Calculated properties

Q: What does PET-OMat-S (machine-learned potential) give for LaRu2GeAs in I4mm (remark: without LO-TO splitting)?
A: The highest optical phonon frequency at Γ is 268 1/cm.

Task: estimate the GGA-PBEsol result for HfInSe2 in R-3m.
Answer: single-crystal elastic constant C13 8.54 GPa, single-crystal elastic constant C33 88.47 GPa, single-crystal elastic constant C44 0.90 GPa, direction-averaged ω_p 4.286 eV, basal-plane Drude plasma energy ħω_p 4.955 eV and Drude ħω_p (c-axis component) 2.448 eV

Q: What does MACE-MPA-0+D3(BJ) (machine-learned potential) give for CaCdZn2S4 in Amm2?
A: The E_f is -1.04 eV atom⁻¹.

Q: What does PBEsol+DMFT give for MgRuRhSi in F-43m?
A: The highest long-lived on-site d-electron moment in the paramagnetic (PM) phase is 0.065 μ_B, the largest instantaneous d-electron local moment is 1.361 μ_B and the mass enhancement m*/m is 1.117.

Q: What does GGA-PBEsol give for Hf5Ta in P-62m?
A: The lowest ω_opt(Γ) (< 0 if imaginary) is 54.42 1/cm.

Q: What does GGA-PBEsol give for WV3N4 in Pmm2 (lattice fixed to that of WMo3N4)?
A: The electron-phonon coupling constant λ is 0.223 and the electron mean free path at 300 K is 8.052 nm.

Task: estimate the SG4 result for L12 Pd3Sn in Pm-3m ((111) in-plane biaxial strain of -0.75%).
Answer: lowest ω_opt(Γ) (< 0 if imaginary) 118.0 1/cm

Q: What does GGA-PBEsol give for Hf2TiMnAl3 in P6mm (-1% [11-20] uniaxial strain)?
A: The calculated VBM–CBM gap is 0.00 eV.

Task: estimate the MACE-MPA-0 (machine-learned potential) result for ZnTa2O6 in C2/m.
Answer: E_f -2.65 eV atom⁻¹

Task: estimate the DFT-LDA result for CaMgZn in I4mm.
Answer: average volume per atom 22.3 Å3/atom

Q: What does GGA-PBEsol give for 27R-SiC in R3m (+1.6% biaxial strain in the (0001) plane, other dimensions held)?
A: The calculated VBM–CBM gap is 1.85 eV.
Experimentally, unstrained SiC (phase not stated) has a band gap of 3.26 eV.

Task: estimate the GGA-PBEsol result for L12 Pt3Al (-1.5% [111] uniaxial strain) (remark: without LO-TO splitting).
Answer: highest optical phonon frequency at Γ 234 1/cm